Simulation summary

Q: What does GGA-PBEsol give for Rh4Au2Ni5 in P-1 (on the lattice of Co2Rh4Ni5) (remark: doubtful)?
A: The total magnetic moment per atom is 0.06 μ_B/atom.

Task: estimate the GW (G0W0@HSE06) result for HfAl2F8 in C2/m ((010) in-plane biaxial strain of -1%).
Answer: computed energy gap 6.60 eV

Task: estimate the MACE-MPA-0 (machine-learned potential) result for SrNi2Ga2 in I4/mmm.
Answer: E_f -0.40 eV/atom

Task: estimate the GW (G0W0@HSE06) result for In3Sc2N5 in C2/m.
Answer: computed lowest direct bandgap 2.835 eV

Task: estimate the optPBE-vdW result for Nb4GaC2P in P-6m2 (at 4.5 GPa).
Answer: average DOS within approximately ±0.2 eV of the Fermi level 0.382 states/eV per atom

Q: What does r²SCAN give for Hf5W2 in R-3m?
A: The E_f is 0.18 eV/atom.

Q: What does PET-OMat-S (machine-learned potential) give for Nb4InAlC2 in P-6m2?
A: The incompressibility is 154 GPa.

Q: What does GGA-PBEsol give for KAlSiO4 in I-4 (-1% biaxial strain in the (001) plane)?
A: The strong optical absorption onset E_onset at 10 μm⁻¹ is 6.663 eV, the reflectivity at 589 nm is 5.179 %, the refractive index n (λ = 589 nm) is 1.589, the extinction coefficient at 589 nm is 0.000, the refractive index n (λ = 193 nm) is 1.897 and the extinction coefficient at 193 nm is 0.113.
In experiments on unstrained KAlSiO4 (kaliophilite), the refractive index is 1.532 (at 589 nm).

Task: estimate the EAM (force field) result for Fe3Pd3Pt2Ni2 in Pm.
Answer: modulus of rigidity (Hill average) 42.61 GPa, VRH-averaged elastic modulus E 118.0 GPa, VRH Poisson's ratio 0.385, v_L (polycrystal) 4.202 km s⁻¹, polycrystalline transverse sound velocity 1.819 km s⁻¹ and Debye temperature from elastic constants 261.4 K

Task: estimate the HSE result for Ni4Cu3 in I4/mmm (lattice fixed to that of Zn4Cu3) (remark: doubtful: it relaxed to a cell whose proportions differ from the given one's by over 8%).
Answer: average DOS within approximately ±0.2 eV of the Fermi level 0.304 states/eV per atom, electron spin polarization in an energy window around E_F -20.25 % and maximum atom-resolved spin moment 0.936 μ_B

Task: estimate the N12-SX result for Cs2FeBrF6 in I4/mmm (↑↓↑↓ spin stacking of (101) planes).
Answer: computed energy gap 3.12 eV

Q: What does GGA-PBEsol give for Ca2Al3Ga5 in P2?
A: The average DOS within approximately ±0.2 eV of the Fermi level is 0.206 states/eV per atom and the energy relative to the C222 ordering is 53.75 meV/atom.

Q: What does GGA-PBEsol give for Hf2CoAl3 in P63/mmc?
A: The mean atomic volume is 15.8 Å3/atom.

Task: estimate the GGA-PBEsol result for SrAg3 in R-3m.
Answer: mean atomic volume 24.1 Å3/atom

Q: What does LDA give for Mo4Cu3 in Fmmm?
A: The average DOS within approximately ±0.2 eV of the Fermi level is 0.632 states/eV per atom.

Q: What does r²SCAN+rVV10 give for UNi4Al in F-43m ((001) plane strained biaxially by +3%, remaining dimensions unchanged)?
A: The computed energy gap is 0.00 eV.

Task: estimate the LDA result for Mo2MnS2Se4 in P3m1 (remark: not the ground state; doubtful: it includes the strain energy of another functional's geometry).
Answer: E_f -0.61 eV/atom

Q: What does HSE give for Si2BGe in C2/m (remark: doubtful: it includes the strain energy of another functional's geometry)?
A: The E_f is 1.00 eV/atom.

Q: What does GW (G0W0@PBEsol) give for hexagonal Ge2Bi2Te5?
A: The computed lowest direct bandgap is 0.882 eV.

Task: estimate the GGA-PBEsol result for Mg4NiRhPd2Sb4 in I222 (lattice fixed to that of Mg4NiRhCo2Sb4).
Answer: mean nearest-neighbor separation 2.644 angstrom and average distance from the Pd site to its 12 nearest neighbors 2.803 angstrom

Q: What does sX-LDA give for PH3 in Ama2?
A: The computed lowest direct bandgap is 4.864 eV.

Task: estimate the r²SCAN result for CClF3 in Cmc21 (3 GPa).
Answer: m_e* 2.23 m_0

Q: What does r²SCAN+D3(BJ) give for CaTiH6 in R-3m?
A: The computed energy gap is 0.00 eV.

Q: What does PET-OMat-S (machine-learned potential) give for Hf6Sn2As in P-62m?
A: The E_f is -0.48 eV/atom.

Q: What does r²SCAN give for Sr2Os4GeP3 in Amm2?
A: The mean atomic volume is 18.5 Å3/atom.

Q: What does HSE06+BSE give for Mg2In2O5 in P63/mmc?
A: The optical transition energy (median) is 7.301 eV.

Task: estimate the GGA-PBEsol result for Ta5Nb2 in I4/mmm ((001) in-plane biaxial strain of -4.5%).
Answer: strain energy E_s 66.53 meV/atom and average in-plane stress (tensile positive) -13.51 GPa

Q: What does HSE give for NbFe2Co8 in C2/m (shear strain of +1.8% between the [010] and [100] directions)?
A: The total magnetic moment per atom is 1.79 μ_B/atom.

Q: What does HSE give for In3AlN3Sb in P3m1 (remark: doubtful: it includes the strain energy of another functional's geometry)?
A: The E_f is -0.20 eV/atom.

Task: estimate the r²SCAN result for Cr3Pt4 in I4/mmm.
Answer: E_f 0.00 eV/atom

Q: What does HSE give for Zn3S2Se in P63mc (at 2 GPa)?
A: The computed lowest direct bandgap is 2.961 eV.

Task: estimate the r²SCAN result for In2Ga2Al2PN5 in C2.
Answer: computed energy gap 0.63 eV